Computed values

Compound & Method & Binding of CO [kJ/mol] & Binding of CO2 [kJ/mol] & Density [g/cm³] & Largest sphere that passes [Å] \\
\hline
extra-framework Zn at the Ga site of FER zeolite containing 0 Ge & r2SCAN-D4 & 63.9 & 64.4 & 2.07 & 3.4 \\